{"compound": "Y4Ga2O9", "space_group": "Pbcn, orthorhombic", "method": "r2SCAN", "nearest neighbours (Ga–O) [Å]": 1.83, "nearest neighbours (Y–O) [Å]": 2.23}
{"compound": "Ag5Zn4Al", "space_group": "P4/mmm", "method": "r2SCAN", "electrons per atom (filled shells, Ag 4d)": 9.8, "band centre from the Fermi level (filled shells, Ag 4d) [eV]": -5.63, "electrons per atom (filled shells, Zn 3d)": 10, "band centre from the Fermi level (filled shells, Zn 3d) [eV]": -7.90, "electrons per atom (filled shells, Al 3p)": 2.7, "band centre from the Fermi level (filled shells, Al 3p) [eV]": -4.13}
{"compound": "La2Ru2Ga2B", "space_group": "C2/m, monoclinic", "method": "r2SCAN", "mean interband ε2 from 800 to 2500 nm": 28}
{"compound": "HgNiCoF6", "space_group": "P-31c", "method": "r2SCAN+U", "electrons per atom (filled shells, Hg 5d)": 9.9, "band centre from the valence band top (filled shells, Hg 5d) [eV]": -4.73, "electrons per atom (filled shells, Ni 3d)": 8.1, "band centre from the valence band top (filled shells, Ni 3d) [eV]": -2.49, "electrons per atom (filled shells, Co 3d)": 7.1, "band centre from the valence band top (filled shells, Co 3d) [eV]": -2.09}